DFT results

## MnTi₂S₆ (manganese titanium sulfide) [P-3m1], wavelength: 155
HSE06 results
n(155 nm, HSE06): 1.21
HSE06 birefringence at 155 nm: 0.512